DFT results

In3Al3P3Sb2As [Pmm2] was studied in DFT-r2SCAN, where its incompressibility equals 64 GPa.
VWGe2Si2 [Cmmm] was studied in DFT-PBE, where its incompressibility equals 175 GPa.
ZnHg2S2Se [P1] was studied in Stillinger-Weber (force field), where its incompressibility equals 69 GPa.
YScInN3 [Imm2] was studied in r2SCAN+D3(BJ)-ATM, where its incompressibility equals 188 GPa.
Within MACE-MPA-0+D3(BJ) (machine-learned potential), InGaO3 [R3c] is found to have an incompressibility of 171 GPa.
RuZnB4 [Pmm2] was studied in DFT-PBE, where its incompressibility equals 210 GPa.
CdZn5O6 [P3m1] was studied in SevenNet-0 (machine-learned potential), where its incompressibility equals 124 GPa.
Sc2YInO6 [R3] was studied in DFT-PBEsol, where its incompressibility equals 168 GPa.